Simulation summary

Hf(OEt)4 adsorbed on β-Si3N4(0001) with 6.0 NH2 and 6.0 NH per nm², coverage 0.67 × 10¹⁴ cm⁻², molecular state; r2SCAN+rVV10; net atoms-in-molecules (Bader) charge on the adsorbate -0.08 e; adsorption-induced vacuum level shift 0.23 eV